With transition-state theory on ωB97M-V//r2SCAN+rVV10, we obtain for the reaction O-H* + HfCp2Cl2 → O-Hf(C5H5)Cl2* + CpH (HfCp2Cl2 = dichlorobis(cyclopentadienyl)hafnium) at a full inhibitor layer of (dimethylamino)trimethylsilane (bound by SiMe3(NMe2) + H* → SiC3H9* + C2H7N; 2.8 per nm²) on a-SiO2 with a surface OH coverage of 4.1 per nm² (1.45 nm² supercell, gas pressure 10 Pa) (remark: not checked against measurements; a higher saddle may lie on the way; a spectator ligand has slipped on or left its metal; one patch of a glass that a learned potential made; the slab has a lower form; with estimated vibrations) a base-10 logarithm of the per-site net rate in s⁻¹ at 150 °C, assuming no competing reactions of -42.9, a base-10 logarithm of the per-site net rate in s⁻¹ at 250 °C, assuming no competing reactions of -35.3 and a base-10 logarithm of the per-site net rate in s⁻¹ at 350 °C, assuming no competing reactions of -30.2.

With transition-state theory on r2SCAN+rVV10, we obtain for the reaction MoCl5 → MoCl4* + Cl* at a full inhibitor layer of acetylacetone (enol) (bound by Hacac + OH* → C5H7O2* + H2O; 3.0 per nm²), less one molecule per cell, on hydroxylated m-ZrO2(-111) surface (4.5 bridging OH/nm²) (1.33 nm² supercell, gas pressure 10 Pa) (remark: not checked against measurements; an unconfirmed saddle; the product can fall back, so it assumes a further step that takes 1 s; the reference layer relaxed to a lower form; with estimated vibrations) a base-10 logarithm of the per-site net rate in s⁻¹ at 250 °C, assuming no competing reactions of 3.8, a base-10 logarithm of the per-site net rate in s⁻¹ at 400 °C, assuming no competing reactions of 0.1 and a base-10 logarithm of the per-site net rate in s⁻¹ at 550 °C, assuming no competing reactions of -2.5.

Calculations on the reaction N-H* + HfCp(NMe2)3 → N-Hf(C5H5)(NMe2)2* + HNMe2 (HfCp(NMe2)3 = (cyclopentadienyl)tris(dimethylamido)hafnium) at a full inhibitor layer of 2,2,6,6-tetramethyl-3,5-heptanedione (enol) (bound by Hthd + NH2* → C11H19O2* + NH3; 1.7 per nm²) on amorphous Si3N4 with 4.3 NH2 and 4.3 NH per nm² (1.16 nm² cell, gas at 10 Pa) with transition-state theory on r2SCAN+rVV10 (remark: not checked against measurements; from a constrained structure, not a true saddle; its edge-sharing tetrahedra may be unusually reactive; one patch of a glass that a learned potential made; the final products' energy is unknown; the slab has a lower form; with estimated vibrations) yield a base-10 logarithm of the per-site net rate in s⁻¹ at 150 °C, assuming no competing reactions of -81.9, a base-10 logarithm of the per-site net rate in s⁻¹ at 250 °C, assuming no competing reactions of -67.1 and a base-10 logarithm of the per-site net rate in s⁻¹ at 350 °C, assuming no competing reactions of -57.0.

With transition-state theory on rev-vdW-DF2//r2SCAN+rVV10, we obtain for the reaction Mo(PhEt)2 → C16H19Mo* + H* (by C-H scission; Mo(PhEt)2 = bis(ethylbenzene)molybdenum) at a full inhibitor layer of pyridine (bound by pyridine → C5H4N* + ½ H2; 4.7 per nm²), less one molecule per cell, on pristine W(110) (1.48 nm² supercell, gas pressure 10 Pa) (remark: not checked against measurements; a spectator ligand has slipped on or left its metal; a structure isn't fully relaxed; assumes that the H is carried off; other bonds change too; the inhibitors move aside, over an unknown barrier; with estimated vibrations) a base-10 logarithm of the per-site net rate in s⁻¹ at 150 °C, assuming no competing reactions of -1.5, a base-10 logarithm of the per-site net rate in s⁻¹ at 250 °C, assuming no competing reactions of -1.8 and a base-10 logarithm of the per-site net rate in s⁻¹ at 350 °C, assuming no competing reactions of -2.0.

With transition-state theory on r2SCAN+rVV10, we obtain for the reaction Hf(NMe2)4 → C8H23HfN4* + H* (by C-H scission; Hf(NMe2)4 = tetrakis(dimethylamido)hafnium) at a full inhibitor layer of trichloro(propyl)silane (bound by Si(nPr)Cl3 → SiC3H7Cl2* + Cl*; 2.0 per nm²) on bare Cu(111) (1.48 nm² cell, gas at 10 Pa) (remark: not checked against measurements; an unconfirmed saddle; assumes that the H is carried off; the inhibitors move aside, over an unknown barrier; with estimated vibrations) a base-10 logarithm of the per-site net rate in s⁻¹ at 150 °C, assuming no competing reactions of -2.9, a base-10 logarithm of the per-site net rate in s⁻¹ at 250 °C, assuming no competing reactions of -3.4 and a base-10 logarithm of the per-site net rate in s⁻¹ at 350 °C, assuming no competing reactions of -3.7.

With transition-state theory on rev-vdW-DF2//r2SCAN+rVV10, we obtain for the reaction BuSH → SBu* + H* (by S-H scission, on the surface's metal atoms; BuSH = butanethiol) on Mo(110)-(2×1)-O (0.5 ML, threefold hollow sites) (1.12 nm² supercell, gas pressure 10 Pa) (remark: this method missed its lab check on sticking probabilities; assumes that the H is carried off; with estimated vibrations) a base-10 logarithm of the per-site net rate in s⁻¹ at 150 °C, assuming no competing reactions of 4.4, a base-10 logarithm of the per-site net rate in s⁻¹ at 250 °C, assuming no competing reactions of 4.4, a base-10 logarithm of the per-site net rate in s⁻¹ at 350 °C, assuming no competing reactions of 4.3 and a base-10 logarithm of the per-site net rate in s⁻¹ at 450 °C, assuming no competing reactions of 4.3.

Calculations on the reaction MoF6 → MoF5* + F* at a full inhibitor layer of ethanol (bound by EtOH + OH* → C2H5O* + H2O; 5.4 per nm²) on amorphous Al2O3 with 7.2 OH per nm² (1.11 nm² cell, gas at 10 Pa) with transition-state theory on optB88-vdW//r2SCAN+rVV10 (remark: not checked against measurements; one patch of a glass that a learned potential made; the product can fall back, so it assumes a further step that takes 1 s; the slab has a lower form; with estimated vibrations) yield a base-10 logarithm of the per-site net rate in s⁻¹ at 250 °C, assuming no competing reactions of -12.6, a base-10 logarithm of the per-site net rate in s⁻¹ at 400 °C, assuming no competing reactions of -12.6 and a base-10 logarithm of the per-site net rate in s⁻¹ at 550 °C, assuming no competing reactions of -12.6.

With transition-state theory on optB88-vdW//r2SCAN+rVV10, we obtain for the reaction PH2(tBu) → C4H10P* + H* (by P-H scission, with the H going to the surface's O; PH2(tBu) = (tert-butyl)phosphine) on a-HfO2 with a surface OH coverage of 6.7 per nm² (1.19 nm² supercell, gas pressure 10 Pa) (remark: r2SCAN+rVV10 missed its lab check on sticking probabilities; a by-product's leaving isn't counted; one patch of a glass that a learned potential made; other bonds change too; the product can fall back, so it assumes a further step that takes 1 s) a base-10 logarithm of the per-site net rate in s⁻¹ at 150 °C, assuming no competing reactions of -13.4, a base-10 logarithm of the per-site net rate in s⁻¹ at 250 °C, assuming no competing reactions of -13.4, a base-10 logarithm of the per-site net rate in s⁻¹ at 350 °C, assuming no competing reactions of -13.5 and a base-10 logarithm of the per-site net rate in s⁻¹ at 450 °C, assuming no competing reactions of -13.5.